Simulation summary

## monoclinic ZrO₂, Zr-site Cu (CuZr), charge 0, spin 1/2, about C1 symmetry, nucleus: Cu with 4 O at 1.81 to 1.89 Å, part of the defect, 3.07 Å from the atom with the most spin
r2SCAN on HSE06 geometries results
remark: transition-metal guests' couplings missed their lab check
⁶³Cu isotropic hyperfine constant: -3.35 MHz
dipolar ⁶³Cu hyperfine coupling A_dip (A∥ = A_iso + 2A_dip): 2.26 MHz

## Si2N2O (Cmc21), Cu on Si's site, charge +1, spin 2, about C1 symmetry, nucleus: Cu with 1 O at 1.78 Å and 3 N at 1.85 to 1.97 Å, part of the defect and with the most spin
PBEsol on HSE06 geometries results
remark: transition-metal guests' couplings missed their lab check; much of the isotropic part may be the PAW potential's error; the orbital term is left out, and may be large
⁶³Cu isotropic hyperfine constant: -96.5 MHz

## low quartz (SiO₂), interstitial Cu atom (Cuᵢ), charge +2, spin 1/2, about C1 symmetry, nucleus: Cu with 4 O at 1.89 to 2.26 Å, part of the defect and with the most spin
PBEsol on HSE06 geometries results
remark: transition-metal guests' couplings missed their lab check; much of the isotropic part may be the PAW potential's error; the orbital term is left out, and may be large
⁶³Cu isotropic hyperfine constant: 206 MHz

## rutile TiO₂, Ti-site Cu (CuTi), charge -2, spin 1/2, about C2h symmetry, nucleus: Cu with 6 O at 1.97 to 2.10 Å, part of the defect and with the most spin
HSE06 results
remark: transition-metal guests' couplings missed their lab check; much of the isotropic part may be the PAW potential's error; the orbital term is left out, and may be large
⁶³Cu isotropic hyperfine constant: -208 MHz